We ran r2SCAN meta-GGA on a vacancy of Ti in amorphous Ti38B25N37 (mean over sites) (remark: not checked against measurements; a learned potential made the glass; sites were chosen for an easy hop of the host's atom) and found that its vacancy migration barrier via a neighboring Ti atom is 1.20 eV.